formula  space group  case  theory  remark  result
ScBN2  P3m1, trigonal  -  HSE06  -  formation energy per atom -0.8 eV/atom
LaRuGe3  I4mm  -  HSE06  -  electronic DOS in a window of about ±0.4 eV centered on the Fermi energy 0.302 states/eV per atom
Pb4SSe3  Pmm2, orthorhombic  neutral vacancy on the Pb sublattice (V_Pb) (site 1 of 3), 32 atoms per supercell  LDA  -  computed largest gap near EF 0.209 eV; computed highest occupied to lowest unoccupied eigenvalue gap 0.000 eV
(010) M'-type TaYbO4 surface  -  film thickness 16.0 Å  SevenNet-0+D3(BJ) (machine-learned potential)  -  surface energy γ 0.8 J m-2
Bi2In4Li2Se3S  C2, monoclinic  -  PBEsol  -  volume per atom 29 Å³ per atom
AuFr4Br3  Cmmm, orthorhombic  neutral vacancy on the Br sublattice (V_Br) (site 2 of 2), 32 atoms per supercell  r²SCAN+rVV10  -  net spin magnetization integrated over the cell 1 μ_B; max. atomic spin moment ms 0.023 μ_B
Pt6VTa  P4/mmm, tetragonal  -  r2SCAN  -  lattice constant a 3.949 Å; c-axis lattice parameter 7.865 Å
Sn2InMg7  I4/mmm, tetragonal  neutral vacancy on the Sn sublattice (V_Sn), 30-atom supercell, referenced to the pure elements  HSE06  doubtful: it includes the strain energy of another functional's geometry  formation energy 2.0 eV